Compound  Symmetry  Functional  Result
CuAu$_{2}$TiSe$_{4}$ (copper gold titanium selenide)  P2$_{1}$/m, monoclinic  r2SCAN+rVV10  mass density 7.74 g cm⁻³; energy above the lowest-energy combination of other phases 127 meV/atom; cohesive energy 3.87 eV per atom; density of states at the Fermi level 0.30 per eV per atom
Ca$_{2}$Cu$_{5}$N$_{3}$ (calcium copper nitride)  P4/mmm, tetragonal  r2SCAN  mass density 4.89 g cm⁻³; energy above the lowest-energy combination of other phases 144 meV/atom; cohesive energy 4.05 eV per atom; density of states at the Fermi level 0.06 per eV per atom
intermetallic V$_{2}$NiCu  Pm, monoclinic  r2SCAN  mass density 7.68 g cm⁻³; energy above the lowest-energy combination of other phases 49 meV/atom; cohesive energy 4.56 eV per atom; density of states at the Fermi level 0.76 per eV per atom
Ba3TiN3  P63/m  r2SCAN  mass density 4.91 g cm⁻³; energy above the lowest-energy combination of other phases 185 meV/atom; cohesive energy 4.55 eV per atom